DFT results

near-interface V_O for SiO₂ on the polar c-plane faces of 4H-SiC, 0.4 Å into the amorphous SiO2 from interface 2, the C face, (000-1), of 4H-SiC against SiO2, total charge 0, reaction: Si-C + H2O → Si-OH + H-C; r2SCAN+rVV10 (remark: one path at one site in one model; the top is that of the reactants' approach, before the bond breaks; not checked against measurements); forward activation energy: 0.21 eV; E_TS − E_FS: 3.10 eV
intact Si–O bond close to the SiO₂/polar-face GaN interface, 1.3 Å into the amorphous SiO2 from interface 1, the Ga face, (0001), of GaN against SiO2, total charge 0, reaction: among the atoms of Si-O + HCl, a step that breaks O-H and forms O-H; HSE06 (remark: one path at one site in one model; a more direct path may be much lower; not checked against measurements); forward activation energy: 1.10 eV; E_TS − E_FS: 1.31 eV
a-ZrO₂/a-Al₂O₃ interface with a nearby oxygen vacancy, 0.6 Å into the amorphous ZrO2 from interface 1, total charge +2, reaction: H in the O vacancy + H on a nearby anion → the vacancy + H2; r2SCAN (remark: one path at one site in one model; the start is hardly a minimum; the reactants have a lower arrangement; not checked against measurements); forward activation energy: 0.02 eV
a regular Si-O bond near the interface of SiO2 on Si0.75Ge0.25(001) strained to Si, 0.6 Å into the Si0.75Ge0.25 from interface 1, total charge 0, reaction: Si-O + HF → Si-F + H-O; r2SCAN+rVV10 (remark: one path at one site in one model; not checked against measurements); forward activation energy: 1.05 eV; E_TS − E_FS: 0.36 eV; reaction energy: 0.69 eV